Simulation summary

AgRu (P4/mmm); LDA; formation energy: 0.66 eV per atom
SbSnTi2Zr2 (I4mm); GGA-PBEsol; formation energy: -0.61 eV per atom
Hf2Ir (I4/mcm); LDA (remark: doubtful: it includes the strain energy of another functional's geometry); formation energy: -0.65 eV per atom
VNb2CN2 (Amm2); r²SCAN; formation energy: -0.94 eV per atom
ordered Cs0.5Rb0.5SrP (P4mm); r²SCAN; formation energy: -0.89 eV per atom
Mg6NTl2 (Fm-3m); r2SCAN+SOC; formation energy: -0.30 eV per atom
Mn6Nb2TaV3 (Cmmm); HSE06; formation energy: 0.50 eV per atom
SnSi2Ge4C (Pm); r²SCAN; formation energy: 0.34 eV per atom
MgCdS2 (Cm); GGA-PBEsol; formation energy: -1.03 eV per atom
CoFe2Pd3 (P2/m); r²SCAN; formation energy: -0.09 eV per atom
CdSr4 (Pm-3m); vdW-DF2; formation energy: -0.06 eV per atom
Ca2NH (dicalcium nitride hydride) (P-3m1); RPA@r2SCAN; formation energy: -0.73 eV per atom
Sm3CoSn (Pm-3m); PET-OMat-S (machine-learned potential); formation energy: -0.30 eV per atom
CdLaYAl (F-43m); AM05; formation energy: -0.34 eV per atom
HfPbSe3 (P-1); HSE06; formation energy: -1.04 eV per atom
MgTiF6 (magnesium fluorotitanate) (Fm-3m); HSE06; formation energy: -3.67 eV per atom
ordered Mg0.25Hg0.75Se0.25Te0.5S0.25 (Pm); r²SCAN; formation energy: -0.44 eV per atom
VIrNi (P63/mmc); SevenNet-0 (machine-learned potential); formation energy: -0.32 eV per atom
CMgTa2 (P63/mmc); AM05+SOC (remark: doubtful: it includes the strain energy of another functional's geometry); formation energy: -0.32 eV per atom
SnGe5Si2 (Cmm2); LDA; formation energy: 0.06 eV per atom
B4MgSc (Pmmm), periodic 1/1 multilayer; RPA@r2SCAN; formation energy: -0.53 eV per atom
Al4SnO8 (C2/m); MACE-MPA-0 (machine-learned potential); formation energy: -2.84 eV per atom
AtBiS (P21/m); r2SCAN+D3(BJ)+SOC; formation energy: -0.30 eV per atom
Ge2NbSc2Ti (P-4m2); GGA-PBEsol; formation energy: -0.75 eV per atom
AlAs3GaY (C2221); r²SCAN; formation energy: -0.68 eV per atom
CaSnS2 (P4/mmm); GGA-PBEsol; formation energy: -1.35 eV per atom
Ba2InNi2 (R-3m); LDA (remark: doubtful: it includes the strain energy of another functional's geometry); formation energy: -0.18 eV per atom
Cl4CsGeRb (I4mm); HSE06; formation energy: -1.57 eV per atom
InNb2Ru3 (P4/mmm); LDA (remark: doubtful: it includes the strain energy of another functional's geometry); formation energy: -0.20 eV per atom
LiLuNiSn (F-43m); GGA-PBEsol; formation energy: -0.61 eV per atom
CsLaSeTe (R3m); RPA@r2SCAN; formation energy: -1.83 eV per atom
MoN2Ti (Pnnm); RPA@r2SCAN (remark: doubtful: it includes the strain energy of another functional's geometry); formation energy: -0.98 eV per atom